(010)-oriented Ge5Si surface (Imm2), 18.2 Å thick hydrogen-passivated film
functional: LDA
EA: 3.72 eV

(110)-oriented thortveitite-type Ge2In2O7 surface (C2/m), 5.3-Å-thick slab
functional: HSE06@PBE
EA: 5.59 eV